DFT results

An O atom (of a hydroxyl; neighbours In at 2.11 Å (which has 6 O), In at 2.14 Å (6 O); H at 0.980 Å; 0.98 Å from the defect) at interstitial H (charge +1; as a hydroxyl; nearest metals In at 2.6 Å, Zn at 2.6 Å, In at 2.6 Å, Ga at 2.7 Å and Zn at 2.9 Å) in amorphous InGaZnO4 (cooled at 3 K/ps) (1 eV broadening, energy scale calibrated to ZnO's measured peak) was studied in r2SCAN with half a core hole (remark: not checked against measurements; a learned potential made the glass; includes a lasting rearrangement of the glass), where its σ_peak of the O K-edge absorption (single peak) equals 1.38 Mb.